{"formula": "U2NiAgSn2", "sg": "P-6m2", "xc": "HSE06", "D(E) averaged from about 0.2 eV below to about 0.2 eV above EF [states/eV per atom]": 0.431, "spin polarisation in the vicinity of the Fermi level [%]": 26.97, "max. atomic spin moment ms [μB]": 2.137}